Compound	System	Functional	Remark	q_Hirshfeld(Zr) [e]	Hirshfeld fragment charge of the Me3Si group [e]	Least positive Hirshfeld partial charge on a methoxide ligand [e]	Maximum Hirshfeld charge among the OMe ligands [e]	Hirshfeld spin population on the Zr atom	Hirshfeld spin population of the SiMe3 ligand
gaseous Zr(SiMe3)(OMe)3⁻	doublet, anion of: trimethoxo(trimethylsilyl)zirconium	ωB97X-D3(BJ)	the ion is at best metastable	0.47	-0.45	-0.37	-0.33	0.78	0.11